Calculated properties

[HSE06 on r2SCAN geometries] GaAs (F-43m) with Hg replacing 3.12% of the Ga atoms (6.9×10²⁰ cm⁻³), periodic dopants in charge state q = 0, undoped lattice parameters from r2SCAN, w/o SOC (remark: this method missed its lab check): rise of the absorption edge = 0.295 eV, optical effective mass of the holes = 0.406 m_e, unscreened plasma energy = 1.53 eV
[r2SCAN meta-GGA] Ti2CN [I41/amd], vacancy-assisted Sc migration, atomically ordered alloy, impurity substituting for titanium and paired with a vacant titanium site: Bader charge of Sc (in the lowest state) = 1.74 e, magnetic moment of Sc (in the lowest state) = 0 μB, relaxation volume (in the lowest state) = 1.9 Å³, shortest Sc-N distance (in the lowest state) = 2.17 Å, shortest Sc-C distance (in the lowest state) = 2.19 Å
[rev-vdW-DF2] hydroxylated m-ZrO2(-111) with 4.5 bridging OH/nm², band of the bend of OH bonded to two Zr (the higher in wavenumber of 2 such; one mode per cell) at the reacting site before the step O-HfCl3* + H2O → O-HfCl2(OH)* + HCl (earlier: HfCl4 binds at O-H and loses Cl as HCl), simulation cell of 1.3 nm² (remark: such values missed their lab check in r2SCAN+rVV10): harmonic wavenumber = 792 cm-1
[ωB97M-V/C-PCM//B3LYP-D4] the aqueous cleavage of the Si-O bond of Si(OH)3-OB(OH)3⁻ (a cluster model of borosilicate glass) by HO2⁻ (keeping its O-O bond), 3 further explicit waters, etchant at 1 mol/L, associative path (remark: this method missed its lab check; continuum solvation is poor at so high a charge): Gibbs energy of the reactant complex relative to the separated reactants (25 °C) = -5.2 kJ/mol, Gibbs energy of the first transition state relative to the separated reactants (Si-O forms, 25 °C) = 31.1 kJ/mol, Gibbs energy of the intermediate relative to the separated reactants (adduct, 25 °C) = 20.0 kJ/mol, Gibbs energy of the second transition state relative to the separated reactants (Si-O breaks and 2 H transfers, 25 °C) = 55.3 kJ/mol, Gibbs energy of the product complex relative to the separated reactants (25 °C) = 13.4 kJ/mol
[HSE06 hybrid DFT] O vacancy near the a-Al2O3/ZnO(11-20) interface, depth 2.4 Å in ZnO from interface 2, 4 Zn nearest neighbours (remark: one site in one model; this method missed its lab check): isotropic Zn-67 hyperfine coupling of the atom with the most spin (charge state +1) = 198.3 MHz
[r2SCAN meta-GGA] TiO2 [P42/mnm], rutile-type, (001)[010] shear, all other stress components relaxed (remark: past the first instability in r2SCAN): true shear stress (at 3.5% shear strain) = 4.48 GPa, true shear stress (at 7% shear strain) = 8.94 GPa, true shear stress (at 10.5% shear strain) = 13.3 GPa, true shear stress (at 14% shear strain) = 17.6 GPa, true shear stress (at 17.5% shear strain) = 21.7 GPa, true shear stress (at 21% shear strain) = 25.6 GPa
[DD-PBE0 on HSE06 geometries] HfZrO4 [Pc], Si on Hf's site next to interstitial O, polar orthorhombic phase, Hf and Zr in alternate (001) planes, charge +1, spin 1/2, about C1 symmetry, nucleus: Si with 6 O at 1.73 to 1.88 Å, part of the defect, 1.83 Å from the atom with the most spin (remark: this charge is never the stable one; the isotropic part lacks core polarization): isotropic ²⁹Si hyperfine coupling a = 15.2 MHz, axial ²⁹Si hyperfine coupling b (A∥ = a + 2b) = -0.64 MHz
[rev-vdW-DF2] pristine (110) face of RuAl, ordered monolayer of the thiol C12H23F3S (R-SH → RS* + ½ H2, R = 12,12,12-trifluorododecyl), 2-molecule cell, 3.19 molecules/nm² (remark: this kind of calculation missed its lab check; r2SCAN+rVV10's magnetism here may be an artefact; such tilts were far too large): mean tilt of the tails from the surface normal = 56 degrees
[HSE06-D3(BJ) on r2SCAN+rVV10 geometries] bilayer of GaSe-type GaInS2 (S-In-Ga-S from the bottom) on SnSe2 midway between AbC AbbA and AbC BccB stacking, stacking listed bottom to top, anions in uppercase, layers strained to a common in-plane lattice constant (remark: not checked against measurements; sensitive to the layer spacing, which this method didn't relax): energy relative to AbC AbbA stacking = 25.43 meV per unit cell
[r2SCAN on r2SCAN+rVV10 geometries] unfunctionalized (10-10) face of ZnO in the wurtzite structure, O atom (bonded to Mo) of intact adsorbed MoO2Cl2, surface coverage 0.75 nm⁻² (remark: partly dissociated, with a bond stretched by over 18%; at best metastable, as a reacted form is lower; less sure, as electrons probably drifted into a level that the hole pulls down): Bader charge of O (with the core hole, counting its charge) = -0.49 e, adsorbate's gain of Bader electrons with the core hole (which overstates the charge transfer) = 0.38
[HSE06 hybrid DFT] zinc-blende ZnS [F-43m], vacancy-mediated Cu diffusion on the Zn sublattice, path: the lowest for long-range travel, charge -3 (remark: the pair may not be bound; not checked against measurements): migration barrier = 1.21 eV, migration volume (positive if pressure raises the barrier) = -1.3 Å³, slope of the migration barrier with tensile biaxial strain in the (001) plane (minimum over orientations) = -32 meV/%, slope of the migration barrier with tensile biaxial strain in the (001) plane (maximum over orientations) = 79 meV/%, slope of the migration barrier with tensile strain under uniaxial stress along [110] (minimum over orientations) = -16 meV/%, slope of the migration barrier with tensile strain under uniaxial stress along [110] (maximum over orientations) = 54 meV/%
[DD-PBE0 on HSE06 geometries] wurtzite GaN [P63mc], Mn on Ga's site next to P on N's site, charge 0, spin 2, about C3v symmetry, nucleus: Ga with 4 N at 1.92 to 1.96 Å, 3.25 Å from the atom with the most spin, mean of 6 alike (remark: the isotropic part lacks core polarization): isotropic ⁶⁹Ga hyperfine coupling a = 17.8 MHz, axial ⁶⁹Ga hyperfine coupling b (A∥ = a + 2b) = 1.06 MHz
[HSE06 hybrid DFT] wurtzite AlN [P63mc], Zn_Al-Zn_Al pair, charge 0, spin 1, about Cs symmetry, nucleus: Al with 4 N at 1.87 to 1.90 Å, 2.91 Å from the atom with the most spin (remark: sensitive to the k-mesh; the isotropic part lacks core polarization): principal ²⁷Al hyperfine value (smallest in size) = -9.93 MHz, principal ²⁷Al hyperfine value (middle in size) = -11.1 MHz, principal ²⁷Al hyperfine value (largest in size) = -11.4 MHz
[RPBE] h-BN, O_N-H_i pair, at the measured lattice, charge +1, Cs symmetry, local vibrational mode: the only one, mainly a stretch of B-H: harmonic wavenumber (96-site cell, one k-point) = 1825 cm-1
[optB88-vdW on rev-vdW-DF2 geometries] bare (111)-oriented platinum surface, ordered monolayer of C6H6O (R-OH → RO* + ½ H2, R = phenyl), 2-molecule cell, 4.28 molecules/nm² (remark: not checked against measurements; noisy by about 0.05 eV): work function of the uncoated surface = 5.99 eV
[RPBE] isolated Co adatom on 2 ML of pseudomorphic Cu on Ir(111) (remark: not checked against measurements; the added element's arrangement is assumed): hopping diffusion barrier in the easiest direction = 0.037 eV, barrier for exchange with a surface atom = 0.445 eV
[binary-encounter-Bethe (BEB) theory on G0W0 levels//ωB97X-D3(BJ)] gaseous SrF, name: strontium monofluoride (remark: not checked against measurements): electron energy at the peak of the ionization cross section = 44 eV
[HSE06 hybrid DFT] beta-Ga2O3 [C2/m], Be on Ga's site next to Fe on Ga's site, in its lowest form at each charge (remark: the supercell may bias an open shell's anisotropy; not checked against measurements): slope of the formation energy with tensile biaxial strain in the (001) plane (charge 0) = 193 meV/%, slope of the formation energy with tensile strain under uniaxial stress along [100] (charge 0) = 26 meV/%
[r2SCAN meta-GGA] oxygen vacancy (V_O) in the vicinity of the HfO2/Ge(001) interface, 2.4 Å into the amorphous HfO2 from interface 1, the upper (001) face of Ge against HfO2, total charge +1, reaction: H in the O vacancy → the vacancy + H on a nearby anion (remark: one path at one site in one model; not checked against measurements): reaction energy (final less initial state) = -0.53 eV
[r2SCAN molecular dynamics] rearranged form of amorphous SiO2 with F, one impact of a neutral 50 eV Ar atom, incident at 30° from the normal, on a line that passes 1.22 Å from F at the top and 0.88 Å from O 3.1 Å below the top, slab at 0 K, at the moment of the greatest force on the projectile (remark: one trajectory, not a mean; a learned potential made the glass): force on the projectile = 34.4 eV/Å, distance from the projectile to the nearest Si atom = 1.65 Å, depth of the projectile (below the host's highest atom, negative above it) = 1.67 Å, kinetic energy of the projectile = 19.79 eV
[ωB97M-V/C-PCM//B3LYP-D4] aqueous-phase reaction between HCl and Hf(OH)3(NH2) forming NH3 and HfCl(OH)3, pure water as a continuum only, non-dissociated solutes at 1 mol/L (remark: checked against only a few measurements): Gibbs energy of reaction at 25 °C = -110.7 kJ/mol
[rev-vdW-DF2] bilayer GaSe-type Ga2SeTe, AbbA BaaB stacking, top layer flipped relative to the bottom one so that Se faces Se, top layer Se-Ga-Ga-Te from the bottom, stacking written from the bottom layer up, anion sites capitalized (remark: not checked against measurements; sensitive to the choice of valence shells): interlayer spacing between the facing atomic planes = 3.205 Å
[harmonic transition-state theory on RPBE//rev-vdW-DF2] reaction SiH3Cl* → SiH3* + Cl* on Si-terminated PtSi(011) (axes b < a < c) precovered with 5.1 F per nm², A = 1.58 nm²: log10 of the reaction probability per collision from the gas (300 °C, if the layer doesn't block it) = -23.5
[r2SCAN meta-GGA] InSb (F-43m) with Bi replacing 3.12% of the Sb atoms (4.5×10²⁰ cm⁻³), non-SOC calculation, ordered array of charge-neutral dopants, undoped r2SCAN+rVV10 cell parameters (remark: not checked against measurements): band velocity relative to the undoped band's (corrected for the array's band folding, conduction band, at the level that one electron per dopant would reach) = 1.01, spectral weight kept by the unfolded band (conduction band, at the level that one electron per dopant would reach) = 99 %, share of the band on Bi (conduction band, at the level that one electron per dopant would reach) = 1.4 %, share of the band on the replaced atom before doping (conduction band, at the level that one electron per dopant would reach) = 1.4 %
[r2SCAN meta-GGA] cubic rocksalt (B1) ZnO doped with gallium on 8.33% of the cation sites, charge-balanced by vacancies on 4.17% of the cation sites, 0 GPa, Zn42Ga4O48 quasirandom supercell, single configuration (remark: the same calculation in r2SCAN+rVV10 missed its lab check): energy relative to the wurtzite phase = 154.5 meV per formula unit
[RPBE on rescaled PBEsol geometries] W [Im-3m], [1-11] step on the (110) surface, no reconstruction, monolayer-high (remark: not checked against measurements; not resolved from the numerical error): step-step repulsion coefficient A (in an energy per length of A/w² for terraces of width w) = 8 meV Å
[r2SCAN ΔSCF on r2SCAN+rVV10 geometries] bare (110)-oriented tantalum surface, surface Ta atom (bonded to 10 Ta, and to C of the adsorbate; level with the adsorbate-free surface's top heavy atom) beside the adsorbed product of the step Et* → CH2=CH2* + H* (earlier: Et is adsorbed alone), surface coverage 0.81 nm⁻² (remark: the product may have lower forms): core-level Ta 4f7/2 binding energy (from the Fermi level, calibrated to one measured line) = 21.98 eV, core-level Ta 4f7/2 binding-energy shift (relative to the substrate's own line) = 0.42 eV, initial-state part of the Ta 4f7/2 shift (relative to the substrate's own line) = 0.52 eV, final-state (screening) part of the Ta 4f7/2 shift (relative to the substrate's own line) = -0.10 eV
[r2SCAN+rVV10//rev-vdW-DF2] HCOO adsorbed on Ru(0001) with a precoverage of 5.9 CH3 nm⁻², A = 1.02 nm² (remark: the same calculation in rev-vdW-DF2 missed its lab check on clean surfaces): formation energy (against H2O(g), CH4(g) and H2(g)) = 0.61 eV, change in adsorption energy from the clean surface (positive if weaker) = -0.12 eV
[r2SCAN meta-GGA] coherent Ir(111)/Ru(0001) interface doped with P, 0.77 nm² of interface per solute atom, supercell with 1:1 surface cells, rotation angle 0°, in-plane strains in Ru of 0.5% and 0.5% (remark: not checked against measurements; an idealized interface, with no sites tried inside the Ru): segregation energy from a substitutional site in bulk Ir (negative if bound) (most stable site) = -0.06 eV
[HSE06 hybrid DFT] 4H-SiC, Mg_Si-Ti_Si pair, 4H, q = -1, S = 1/2, Si(k)–Si(k) sites, approx. C1 symmetry: net spin on all the C atoms = 0.88 electrons, net spin on all the Mg atoms = 0.05 electrons, net spin on all the Si atoms = 0.03 electrons, net spin on all the Ti atoms = 0.04 electrons
[GGA-PBEsol] clean Si(001)-(2×1) surface, band of the symmetric Si-Cl stretch of Cl bonded to Si (mixed with the motion of the slab's own bonds; Ge-Si stretch of Si bonded to three Cl and Ge; the lower in wavenumber of 2 such; one mode per cell) at the reacting site after the step SiHCl3(g) → SiCl3* + H* (at the two atoms of one dimer (bare Si and bare Ge)), simulation cell of 2.4 nm² (remark: the product may have lower forms; less sure, as it couples to atoms that were held): harmonic wavenumber = 301 cm-1
[LAK on r2SCAN geometries] InGaZnO4 (amorphous, quench rate = 3 K/ps), O atom (bonded to 1 In and 2 Ga at 1.84 to 2.05 Å), melt-quench model no. 6, without defects (remark: such values missed their lab check; a learned potential made the glass): quadrupole coupling C_Q of ¹⁷O = 5.08 MHz